First-principles data

At the PBEsol on HSE06 bands with spin–orbit coupling level, AlSiTe in R-3m shows an electron mobility averaged over all directions at room temperature of 49.83 cm²/Vs, a basal-plane component of the electron mobility tensor at room temperature of 47.59 cm²/Vs, a μ_n (∥ c, T = 300 K) of 54.31 cm²/Vs, an isotropically averaged hole mobility (T = 300 K) of 316.9 cm²/Vs, an in-plane (ab) hole mobility at room temperature of 144.8 cm²/Vs and a mobility of holes in the c direction at room temperature of 661.1 cm²/Vs.
According to PBEsol on HSE06 bands with spin–orbit coupling, Si2CGe in I-42d (-0.75% biaxial strain in the (001) plane) has an electron mobility averaged over all directions at room temperature of 2067 cm²/Vs, a mean electron mobility in the plane of strain at room temperature of 2912 cm²/Vs, a μ_e at room temperature (⊥ strained plane) of 376.6 cm²/Vs, an isotropically averaged hole mobility (T = 300 K) of 60.30 cm²/Vs, a 300 K average hole mobility in the plane of the applied strain of 60.24 cm²/Vs and a hole mobility μ_h normal to the plane of strain at room temperature of 60.42 cm²/Vs.
According to PBEsol on HSE06 bands with spin–orbit coupling, CdMgSeTe in R3m (remark: doubtful) has an electron mobility averaged over all directions at room temperature of 468.9 cm²/Vs and a basal-plane component of the electron mobility tensor at room temperature of 463.7 cm²/Vs.
According to PBEsol on HSE06 bands with spin–orbit coupling, ordered Ge0.125Si0.875 in I-42m (biaxially strained by +3% in the (001) plane) (remark: doubtful) has an electron mobility averaged over all directions at room temperature of 1999 cm²/Vs, a mean electron mobility in the plane of strain at room temperature of 2773 cm²/Vs, a μ_e at room temperature (⊥ strained plane) of 449.4 cm²/Vs, an isotropically averaged hole mobility (T = 300 K) of 8210 cm²/Vs and a 300 K average hole mobility in the plane of the applied strain of 7240 cm²/Vs.
At the PBEsol on HSE06 bands with spin–orbit coupling level, Ti2Pt2GeSi in R3m (-2.25% uniaxial strain along [0001]) shows an electron mobility averaged over all directions at room temperature of 101.9 cm²/Vs, an electron mobility along the stress direction at room temperature of 102.2 cm²/Vs, an average electron mobility perpendicular to the stress at room temperature of 101.8 cm²/Vs, an isotropically averaged hole mobility (T = 300 K) of 126.0 cm²/Vs, a 300 K mobility of holes in the loading direction of 224.2 cm²/Vs and a 300 K mobility of holes averaged over directions perpendicular to the stress of 76.95 cm²/Vs.
According to PBEsol on HSE06 bands with spin–orbit coupling, AlPSeZn in R3m (biaxially strained by +2.4% in the (0001) plane) has an electron mobility averaged over all directions at room temperature of 242.8 cm²/Vs, a mean electron mobility in the plane of strain at room temperature of 255.9 cm²/Vs, a μ_e at room temperature (⊥ strained plane) of 216.7 cm²/Vs, an isotropically averaged hole mobility (T = 300 K) of 103.7 cm²/Vs, a 300 K average hole mobility in the plane of the applied strain of 45.76 cm²/Vs and a hole mobility μ_h normal to the plane of strain at room temperature of 219.6 cm²/Vs.
According to PBEsol on HSE06 bands with spin–orbit coupling, CSi in P-6m2 (-3% uniaxial strain parallel to [0001]) has an electron mobility averaged over all directions at room temperature of 276.3 cm²/Vs, an electron mobility along the stress direction at room temperature of 104.3 cm²/Vs, an average electron mobility perpendicular to the stress at room temperature of 362.2 cm²/Vs, an isotropically averaged hole mobility (T = 300 K) of 76.34 cm²/Vs, a 300 K mobility of holes in the loading direction of 41.38 cm²/Vs and a 300 K mobility of holes averaged over directions perpendicular to the stress of 93.82 cm²/Vs. In experiments on CSi (4H, P63mc), the electron mobility is 1000 cm²/(V s) (298 K, undoped). In experiments on unstrained CSi (phase not stated), the hole mobility is 40 cm²/(V s) (300 K, drift mobility, purest material).
According to PBEsol on HSE06 bands with spin–orbit coupling, ordered In0.5Ga0.5N in R3m has an electron mobility averaged over all directions at room temperature of 3061 cm²/Vs, a basal-plane component of the electron mobility tensor at room temperature of 3014 cm²/Vs, a μ_n (∥ c, T = 300 K) of 3154 cm²/Vs, an isotropically averaged hole mobility (T = 300 K) of 91.78 cm²/Vs, an in-plane (ab) hole mobility at room temperature of 119.8 cm²/Vs and a mobility of holes in the c direction at room temperature of 35.83 cm²/Vs.